Calculated properties

Ca₅In₂Sn (space group I4/mcm) | r2SCAN meta-GGA | elastic shear modulus 17.8 GPa | elastic modulus 44.7 GPa | lateral contraction ratio ν 0.25 | crystallographic density D_x 3.51 g/cm3 | bulk modulus B 29.6 GPa | universal anisotropy index A^U 1.0
YAu₂Sn₂ (space group P2₁/m) | r2SCAN meta-GGA | optical absorption per unit volume of a small spherical particle in water between 400 and 700 nm 15 μm²/μm³ | optical absorption per unit volume of a small spherical particle in water between 700 and 1350 nm 4.6 μm²/μm³
Rb₃U₃TiS₈ (space group R3̄m) | r2SCAN+rVV10 | N_6d(E_F) of U in states/(eV·U atom) 0.25 | N_5f(E_F) of U in states/(eV·U atom) 0.60 | N_3d(E_F) of Ti in states/(eV·Ti atom) 1.11 | N_3p(E_F) of S in states/(eV·S atom) 0.052
PbHgBr₂ (space group R3̄m) | r2SCAN+rVV10 | electron effective mass for density of states calculations 0.39 mₑ | conduction-band effective DOS at 300 K 6e+18 cm⁻³ | energy difference between the first and second conduction bands 1.62 eV | m_h 0.70 mₑ | hole DOS effective mass 1.5 mₑ | effective density of states in the valence band at 300 K 4.7e+19 cm⁻³
CuAg₄ (space group I4/mmm) | r2SCAN meta-GGA | d_NN(Cu–Ag) 2.69 Å | smallest silver–silver separation d_min 2.86 Å
Sr₂Pd₆AlP (space group R3̄m) | r2SCAN meta-GGA | ρλ along the worst axis 478 ×10⁻¹⁶ Ω m²
Ca₃LaBi₃ (space group P2₁3) | r2SCAN+rVV10 | centroid of the occupied Bi 6p PDOS (E_VBM = 0) -1.79 eV
BaCu₃Te₃ (space group P6₃/m) | r2SCAN+rVV10 | unscreened free-carrier plasma energy ħω_p 2.01 eV | smallest principal Drude plasma energy ħω_p 1.68 eV | lowest plasmon energy 1.18 eV | transparency window width above the plasmon energy 0.00 eV | solar absorptivity of the opaque material 72 % | visible light transmission (VLT) through a 10 nm film 74 %
SrCu3Ge (space group P4/nmm) | r2SCAN meta-GGA | intensity reflection coefficient at 450 nm 53 % | intensity reflection coefficient at 550 nm 62 % | intensity reflection coefficient at 633 nm 64 % | intensity reflection coefficient at 650 nm 63 %
ScCuGe (space group P6₃mc) | r2SCAN meta-GGA | CIE L* 81 | a* value -1 | CIELAB b* (+ yellow, − blue) 9 | C* (CIELAB color) 9
C₁₇H₁₉N (space group P1̄) | r2SCAN+rVV10 shifted to the HSE06 gap | refractive index n for 589 nm light polarised at 36° to the c axis 1.65 | refractive index at 589 nm normal to the ac plane 1.79 | n(589 nm) at 37° from the a axis 1.85
Zn₁₁InGa (space group C2/m) | r2SCAN meta-GGA | hyperbolic window width 0.00 eV | average interband contribution to Im(ε) in the 800–2500 nm range 90
KVNiAs₂ (space group I4̄m2) | r2SCAN meta-GGA | energy separation to the next valence band of the same spin 0.00 eV
CaNi₂(PO₄)₂ (space group R3̄) | r2SCAN+U shifted to the HSE06 gap | static refractive index n(0) 1.77 | electronic dielectric constant 3.12 | refractive index at 589 nm 1.79 | optical birefringence (λ → ∞) 0.001 | birefringence at a wavelength of 589 nm 0.001 | V_d 55
ScPaSe4 (space group C2/m) | r2SCAN+rVV10 | hole effective mass at 10° from the normal to the ab plane 0.42 mₑ | b-axis hole mass m_h,b 0.75 mₑ | m* of holes at 10° from the a-axis 3.5 mₑ
Ag₂MnP₂S₆ (space group C2/c) | r2SCAN+rVV10 | in-plane m_e* 0.38 mₑ | electron effective mass for density of states calculations 1.0 mₑ | conduction-band effective DOS at 300 K 2.5e+19 cm⁻³ | splitting between the lowest CB and the next like-spin CB 0.00 eV | m_h 5.2 mₑ | m_h* (∥ layers) 9.0 mₑ
SnF₄ (space group P2₁/c) | r2SCAN+rVV10 | d_NN(Sn–F) 1.88 Å
KTlPbS2 (space group C2/m) | r2SCAN+rVV10 | ΔE(VB1–VB2) 0.33 eV
Sr₃Au₃Al₂ (space group Cmcm) | r2SCAN meta-GGA | elastic stiffness constant C11 88.7 GPa | elastic stiffness constant C12 40.1 GPa | elastic stiffness constant C13 20.6 GPa | elastic stiffness constant C22 52.4 GPa | elastic stiffness constant C23 31.4 GPa | elastic stiffness constant C33 72.9 GPa
CsK3Ag2P2 (space group Pm) | r2SCAN+rVV10 shifted to the HSE06 gap | static refractive index n(0) 2.53 | electronic dielectric constant 6.41 | refractive index at 589 nm 3.18 | optical birefringence (λ → ∞) 0.414 | birefringence at a wavelength of 589 nm 1.063 | direct optical absorption onset E_onset at 1 μm⁻¹ 2.00 eV
MnFeTe₂ (space group P4̄m2) | r2SCAN+rVV10 | bulk modulus divided by modulus of rigidity 1.52 | longitudinal wave speed c_L 2.55 km/s | transverse sound velocity 1.51 km/s | Debye velocity 1.67 km/s | Θ_D 167 K | minimum lattice thermal conductivity 0.35 W/m-K
La6AlSi2 (space group Immm) | r2SCAN meta-GGA | bulk modulus 42 GPa
Hf₂MnZn (space group P4/mmm) | r2SCAN meta-GGA | intensity reflection coefficient at 450 nm 51 % | intensity reflection coefficient at 550 nm 51 % | intensity reflection coefficient at 633 nm 51 % | intensity reflection coefficient at 650 nm 52 %
SrMg₂Pd₂ (space group I4/mmm) | r2SCAN meta-GGA (remark: metallic, and in good metals electrons carry most of the heat) | bulk modulus divided by modulus of rigidity 2.48 | longitudinal wave speed c_L 4.20 km/s | transverse sound velocity 2.15 km/s | Debye velocity 2.41 km/s | Θ_D 256 K | minimum lattice thermal conductivity 0.60 W/m-K